First-principles data

a (001) superlattice of perovskite SrTiO3 and SrZrO3, 1 and 3 cation planes in turn, stress-free, space group Pc, pseudocubic axes a ≤ b by DFT-PBEsol (remark: not checked against measurements) => a-axis lattice constant 4.060 Å, unit cell parameter b 4.060 Å, c-axis length 4.030 Å, formula unit volume V$_{fu}$ 66.43 Å³, average inter-octahedral bond angle at the shared anions 157.7 deg, maximum lattice angle deviation from 90° 0.2 deg
perovskite SrTiO$_3$ with 2 Sr replaced by Bi and 2 Ti by Sc in a supercell of 8 formula units, one quasi-random cell, stress-free, space group Cc, pseudocubic axes a ≤ b ≤ c by DFT (LDA) (remark: not checked against measurements) => a-axis lattice constant 3.866 Å, unit cell parameter b 3.917 Å, c-axis length 3.917 Å, formula unit volume V$_{fu}$ 59.31 Å³, average inter-octahedral bond angle at the shared anions 161.8 deg, maximum lattice angle deviation from 90° 0.2 deg
planar-constrained layered-hexagonal AlN:As (As on 2.08% of anion sites), stress-free, Al48N47As cell by DFT-r2SCAN (remark: not checked against measurements) => a-axis lattice constant 3.309 Å, unit-cell parameter c 4.194 Å
layered hexagonal (held flat) Al0.67Sc0.33N with Zn on 8.33% of the cation sites and Si on 8.33% of the cation sites, stress-free, one quasi-random Al24Sc16Si4Zn4N48 cell by DFT-r2SCAN (remark: not checked against measurements) => a-axis lattice constant 3.433 Å, unit-cell parameter c 4.310 Å
zinc blende AlN with Mg on 25% of the cation sites and W on 8.33% of the cation sites, stress-free, one quasi-random Al32Mg12W4N48 cell by DFT-r2SCAN (remark: not checked against measurements) => a-axis lattice constant 4.487 Å
polar orthorhombic (Pca21) Hf$_{0.25}$Zr$_{0.75}$O$_2$ with La on 12.5% of the cation sites and compensating vacancies on 3.12% of the O sites, stress-free, one quasi-random Zr21Hf7La4O62 cell by DFT (LDA) (remark: not checked against measurements; the polar phase is strongly distorted) => a-axis lattice constant 5.199 Å, b-axis lattice parameter 5.084 Å, unit-cell parameter c 5.134 Å
rock salt AlN with C on 2.08% of the anion sites and O on 2.08% of the anion sites, stress-free, Al48CN46O cell by DFT-PBEsol (remark: not checked against measurements) => a-axis lattice constant 4.051 Å
tin-doped rocksalt ZnO, dopant site fraction 4.17%, compensating cation-vacancy site fraction 4.17%, stress-free, one quasi-random Zn44Sn2O48 cell by DFT-r2SCAN (remark: not checked against measurements) => a-axis lattice constant 4.281 Å
gallium-doped rocksalt ZnO, dopant site fraction 8.33%, compensating cation-vacancy site fraction 4.17%, stress-free, one quasi-random Zn42Ga4O48 cell by DFT-PBEsol => a-axis lattice constant 4.256 Å
Hf$_{0.5}$Zr$_{0.5}$O$_2$ in the polar orthorhombic phase (space group Pca2_1, No. 29) with uncompensated V_O on 3.12% of O sites, (001) film at -2% biaxial strain, one quasi-random Hf16Zr16O62 cell by DFT-PBEsol (remark: not checked against measurements) => a-axis lattice constant 5.134 Å, b-axis lattice parameter 4.935 Å, unit-cell parameter c 5.110 Å
layered hexagonal (held flat) ZnO with Li on 25% of the cation sites and Al on 25% of the cation sites, stress-free, one quasi-random Zn24Li12Al12O48 cell by DFT-PBEsol (remark: not checked against measurements) => a-axis lattice constant 3.388 Å, unit-cell parameter c 4.214 Å
magnesium-doped zinc blende BeO, 4.17 at.% on the cation sublattice, stress-free, one quasi-random Be46Mg2O48 cell by DFT-r2SCAN (remark: not checked against measurements) => a-axis lattice constant 3.830 Å
perovskite CaTiO$_3$ with 6 Ca replaced by Sr and 6 Ti by Zr in a supercell of 8 formula units, one quasi-random cell, stress-free, space group P1, pseudocubic axes a ≤ b ≤ c by r2SCAN+rVV10 (remark: not checked against measurements) => a-axis lattice constant 4.017 Å, unit cell parameter b 4.026 Å, c-axis length 4.060 Å, formula unit volume V$_{fu}$ 65.65 Å³
Be/Sn co-doped zinc-blende AlN (16.7% Be and 16.7% Sn, as fractions of cation sites), stress-free, one quasi-random Al32Be8Sn8N48 cell by DFT (LDA) (remark: not checked against measurements) => a-axis lattice constant 4.371 Å
wurtzite-type Al$_{0.67}$Sc$_{0.33}$N with calcium substituted on 8.33% and titanium on 8.33% of the cation sites, stress-free, one quasi-random Al24Sc16Ti4Ca4N48 cell by r2SCAN+rVV10 (remark: not checked against measurements) => a-axis lattice constant 3.356 Å, unit-cell parameter c 4.972 Å
Y/Mo co-substituted rutile TiO$_2$ (2 Y and 1 Mo per 16 f.u., each replacing one Ti), lowest arrangement found, stress-free, space group P1, the ideal rutile cell's axes a ≤ b by DFT (LDA) (remark: not checked against measurements; the rutile cell is partly reconstructed; the rutile cell can't hold a distortion that may lower it) => a-axis lattice constant 4.584 Å, unit cell parameter b 4.615 Å, c-axis length 3.002 Å, formula unit volume V$_{fu}$ 31.75 Å³, maximum lattice angle deviation from 90° 0.8 deg
cubic (B1) AlN with 2.08% cation-site Ti and 2.08% anion-site C substitution, stress-free, one quasi-random Al47TiCN47 cell by DFT (LDA) (remark: not checked against measurements) => a-axis lattice constant 4.020 Å
CdSe (P63mc), wurtzite structure by DFT-PBEsol => cell parameter a 4.302 Å, c-axis length 7.023 Å
perovskite CaTiO$_3$ with 1 substitutional W_Ti and 1 V_Ca in 8 formula units, lowest arrangement found, stress-free, space group P1, pseudocubic axes a ≤ b ≤ c by r2SCAN+rVV10 (remark: not checked against measurements) => a-axis lattice constant 3.809 Å, unit cell parameter b 3.809 Å, c-axis length 3.814 Å, formula unit volume V$_{fu}$ 55.33 Å³
wurtzite ZnS with Mg on 16.7% of the cation sites, stress-free, one quasi-random Zn40Mg8S48 cell by DFT-PBEsol (remark: not checked against measurements) => a-axis lattice constant 3.821 Å, unit-cell parameter c 6.251 Å
SrHfO$_3$ (perovskite, 8 f.u. cell, 1 C in place of Hf), stress-free, space group P1, pseudocubic axes a ≤ b ≤ c by r2SCAN+rVV10 (remark: not checked against measurements) => a-axis lattice constant 4.063 Å, unit cell parameter b 4.068 Å, c-axis length 4.079 Å, formula unit volume V$_{fu}$ 67.40 Å³, average inter-octahedral bond angle at the shared anions 155.6 deg, maximum lattice angle deviation from 90° 0.9 deg
polar orthorhombic (Pca21) Hf$_{0.5}$Zr$_{0.5}$O$_2$ with Tb on 6.25% of the cation sites and compensating vacancies on 1.56% of the O sites, stress-free, one quasi-random Hf15Zr15Tb2O63 cell by DFT-HSE06 (remark: not checked against measurements) => a-axis lattice constant 5.273 Å, b-axis lattice parameter 5.064 Å, unit-cell parameter c 5.103 Å
dysprosium-doped zinc blende GaN, 4.17 at.% on the cation sublattice, stress-free, one quasi-random Ga46Dy2N48 cell by DFT (LDA) (remark: not checked against measurements) => a-axis lattice constant 4.487 Å
NaCl-type GaN with 12.5% Mg and 12.5% Sn substitution on the cation sublattice, stress-free, one quasi-random Ga36Mg6Sn6N48 cell by r2SCAN+rVV10 (remark: not checked against measurements) => a-axis lattice constant 4.277 Å